Simulation summary

orthorhombic BaBr2 (space group Pnma) by rev-vdW-DF2 -> crystal density 4.90 g/cm³; vs measured: density = 4781 kg/m³ (297 K)